DFT results

compound, space group, case, functional, remark, result
HfNb2VC4, "I4/mmm, #139", -, TASK, -, D(E) averaged from about 0.4 eV below to about 0.4 eV above E_F 0.382 states/eV per atom
Ta2NbWS8, P3m1, "Se substituting for S (site 4 of 8), 1 in 32", GAM, "doubtful: the cells may differ in a second way, such as a distortion that only some of them made, so their differences needn't come from the stated change", D(E) averaged from about 0.4 eV below to about 0.4 eV above E_F 0.490 states/eV per atom
Hf3Mn8Al, "P3m1, #156", -, DFT-LDA, -, D(E) averaged from about 0.4 eV below to about 0.4 eV above E_F 1.178 states/eV per atom; largest local magnetic moment (spin contribution) 0.011 Bohr magnetons
Zr8C4O3, C2/m, "neutral H interstitial, 30-atom cell", r2SCAN+D3(BJ)-ATM, -, D(E) averaged from about 0.4 eV below to about 0.4 eV above E_F 0.335 states/eV per atom
PtNi2Cu3Al6, Fmm2, -, r2SCAN meta-GGA, -, D(E) averaged from about 0.4 eV below to about 0.4 eV above E_F 0.232 states/eV per atom
Pt9Zn2Sn, "P4/mmm, #123", "Ni_Pt center (site 1 of 4), 1 in 18", HSE06 hybrid DFT, -, D(E) averaged from about 0.4 eV below to about 0.4 eV above E_F 0.557 states/eV per atom
Pd8InGa2, "Immm, #71", -, r2SCAN+rVV10, -, D(E) averaged from about 0.4 eV below to about 0.4 eV above E_F 0.372 states/eV per atom
Na2AgPbCl6, R3, "Mg substituting for Na (site 1 of 2), 1 in 8", MS-PBEl, -, D(E) averaged from about 0.4 eV below to about 0.4 eV above E_F 0.324 states/eV per atom
chromium gallium carbide MAX phase, -, "Ag_Ga center, 1 in 8", optB86b-vdW, -, D(E) averaged from about 0.4 eV below to about 0.4 eV above E_F 0.869 states/eV per atom
Nb7Mo, "P4/mmm, #123", -, mBEEF, -, D(E) averaged from about 0.4 eV below to about 0.4 eV above E_F 1.250 states/eV per atom
Zr4NbN4, "I4/m, #87", "Zr_Nb (q = 0) center, 36-atom cell", HSE06 hybrid DFT, -, D(E) averaged from about 0.4 eV below to about 0.4 eV above E_F 0.275 states/eV per atom
ScTi5N6, C2/m, "neutral N vacancy (site 1 of 2), 36-atom cell", optPBE-vdW, -, D(E) averaged from about 0.4 eV below to about 0.4 eV above E_F 0.412 states/eV per atom
Co3Ni3Cu, "R3m, #160", "Pd_Co center (next to 9 Co and 3 Ni), 16.7% Pd", r2SCAN meta-GGA, -, D(E) averaged from about 0.4 eV below to about 0.4 eV above E_F 0.941 states/eV per atom; spin polarisation near the Fermi level -68.79 %; total spin moment m_s of the cell 13.56 Bohr magnetons; largest local magnetic moment (spin contribution) 2.032 Bohr magnetons
IrNiCu4Ag, "Cm, #8", -, HISS, -, "D(E) averaged from about 0.4 eV below to about 0.4 eV above E_F 0.334 states/eV per atom; E_mix (ref. IrNiCu5 and IrNiAg5, both Cm) 46.56 meV per atom"
Y3AlN, Pm-3m, "Si substituting for Al, 1 in 8", OFR2, -, D(E) averaged from about 0.4 eV below to about 0.4 eV above E_F 0.424 states/eV per atom
AuAg2Sn, "I-4m2, #119", "Pt_Ag center (site 1 of 2), 1 in 16", HSE06 hybrid DFT, -, D(E) averaged from about 0.4 eV below to about 0.4 eV above E_F 0.194 states/eV per atom